With HSE, we obtain for Mg on Zn's site next to N on O's site in InGaZnO4 (space group P2/m) (with its cations ordered, on the O site with 2 Ga + 2 Zn neighbours at a mean 2.03 Å, net spin 1 μB at charge 0 and 0 μB at charge -1) (remark: the pair isn't bound at some charges; such barriers missed their lab check, and real ones can be far lower) a ΔEb for electron capture, q = 0 (classical, from potential energy curves along the configuration coordinate) of 0.01 eV, a Marcus barrier height for electron trapping at the defect with charge 0 of 0.01 eV, a classical hole capture barrier at charge -1 from the configuration coordinate diagram of 0.25 eV and a Marcus barrier for hole capture in charge state -1 of 0.16 eV.
With r²SCAN, we obtain for a defect pair of aluminum incorporated on the silicon sublattice and a carbon vacancy defect (Al_Si–Vac_C) in 4H-silicon carbide (at the hexagonal Si site and the quasi-cubic C site, total magnetic moment 0 μB (charge -1) and 1 μB (charge -2), metastable state of charge -1) (remark: the spin is unsure; a lower electronic state was found; such barriers missed their lab check, and real ones can be far lower) a ΔEb for electron capture, q = -1 (classical, from potential energy curves along the configuration coordinate) of 0.11 eV, a Marcus barrier height for electron trapping at the defect with charge -1 of 0.10 eV and a Marcus barrier for hole capture in charge state -2 of 2.04 eV.
Calculations on a defect pair of carbon incorporated on the silicon sublattice and fluorine incorporated on the oxygen sublattice (C_Si–F_O) in quartz (silicon dioxide) (space group P3221) (total spin moment of 0 μB in the +1 charge state and 1 μB in the 0 charge state, with a metastable structure in the +1 charge state) with HSE (remark: it has rearranged away from the named sites; such barriers missed their lab check, and real ones can be far lower) yield a classical hole capture barrier at charge 0 from the configuration coordinate diagram of 0.75 eV and a Marcus barrier for hole capture in charge state 0 of 0.80 eV.
With HSE, we obtain for tantalum incorporated on the hafnium sublattice (Ta_Hf) in ordered Hf0.5Zr0.5O2 (space group Pc) (M_tot = 2 μ_B at q = -1, M_tot = 1 μ_B at q = -2) (remark: one charge is never the lowest (negative U); from an extrapolated curve; such barriers missed their lab check, and real ones can be far lower) a ΔEb for electron capture, q = -1 (classical, from potential energy curves along the configuration coordinate) of 0.44 eV and a Marcus barrier height for electron trapping at the defect with charge -1 of 0.24 eV.